DFT results

SrNiIO6 [C2] by r2SCAN shifted to the HSE06 gap -> calculated E_onset − Eg 0.12 eV, direct-transition absorption onset at α = 10 × 10⁴ cm⁻¹ 2.61 eV, α_dir(589 nm) 0.00 per μm, ideal PCE at 0.5 μm absorber thickness (direct transitions only) 9.0 %
La2TiVO6 [P21/c] by r2SCAN+U shifted to the HSE06 gap -> calculated E_onset − Eg 0.17 eV, direct-transition absorption onset at α = 10 × 10⁴ cm⁻¹ 2.02 eV, α_dir(589 nm) 22 per μm, ideal PCE at 0.5 μm absorber thickness (direct transitions only) 20.1 %